Computed values

| Formula | Symmetry | System | Method | Remark | Result |
|---|---|---|---|---|---|
| SnGeS2Se2 | P21/m | sheet, 4 layers | r²SCAN | doubtful | effective mass of electrons 0.32 mₑ |
| full-Heusler Co<sub>2</sub>MnGa | - | Pb on the Ga site, 1 in 8 | r²SCAN | - | average DOS within approximately ±0.4 eV of the Fermi level 0.787 states/eV per atom; electron spin polarization in an energy window around E<sub>F</sub> 0.77 %; maximum site-projected spin moment 3.175 μB |
| V-phase Sc<sub>2</sub>AlSi<sub>2</sub> | - | Cd on the Al site, 1 in 6 | r²SCAN | - | a 6.627 angstrom; c 3.991 angstrom; avg. dopant–NN distance (4 neighbors) 2.687 angstrom; volume change per atom 1.130 % |
| HfTiIr<sub>2</sub>Co<sub>2</sub>Zn<sub>2</sub> | P-4m2, tetragonal | Ta on the Ti site, 1 in 4 | r²SCAN | - | average DOS within approximately ±0.4 eV of the Fermi level 0.455 states/eV per atom |
| Pd4Ag5 | I4/mmm | - | r²SCAN | - | heat of formation -0.07 eV/atom |
| MgLaSi<sub>2</sub> | I4<sub>1</sub>/amd, tetragonal | neutral Mg vacancy defect, 32-atom cell, from the pure elements | HSE06 | doubtful: it includes the strain energy of another functional's geometry | energy of formation 1.64 eV |
| LiTlZnSe2 | C2/m | (010) surface, 8.3 Å film | HSE12+SOC | doubtful: it includes the strain energy of another functional's geometry | γ<sub>surf</sub> 0.30 J/m^2 |
| RbTl<sub>3</sub>Ta<sub>2</sub>S<sub>2</sub>Br<sub>10</sub> | Pmm2, orthorhombic | - | PBEsol | - | effective mass of electrons 0.91 mₑ |